First-principles data

Calculations on Zn$_{2}$SnSe$_{4}$ (I$\bar{4}$2m) with DFT (LDA) yield a calculated band-gap energy of 0.8 eV.
With hybrid DFT (HSE06), we obtain for Rb$_{2}$PbHfSe$_{4}$ (P1) a calculated band-gap energy of 1.6 eV.
Calculations on Cd$_{8}$S$_{5}$Se$_{2}$Te (P3m1) with hybrid DFT (HSE06) yield a calculated band-gap energy of 0.6 eV.
With hybrid DFT (HSE06), we obtain for PbZnSe$_{2}$ (Pmc2$_{1}$) a calculated band-gap energy of 1.8 eV.
With hybrid DFT (HSE06), we obtain for UPt4B (P6/mmm) (+1.5% biaxial strain in the (11-20) plane, other dimensions held) a calculated band-gap energy of 0.0 eV.
Calculations on HfTi$_{5}$C$_{4}$ (P3m1) with OFR2 yield a calculated band-gap energy of 0.0 eV.
Calculations on TaO (P4/nmm) with DFT (PBEsol) yield a calculated band-gap energy of 0.0 eV.
With DFT (PBEsol), we obtain for K2BaPtO4 (I-4m2) (+2% biaxial strain in the (001) plane, other dimensions held) a calculated band-gap energy of 0.0 eV.